DFT results

r2SCAN gives 1T-HfS2 an electronic dielectric permittivity ε_el (r2SCAN meta-GGA) of 7.49. Measurements on it find an electronic permittivity of 6.2 (in the basal plane, infrared reflectivity). r2SCAN gives Na2Ca3AuSb3 (Amm2) an electronic dielectric permittivity ε_el (r2SCAN meta-GGA) of 11.03.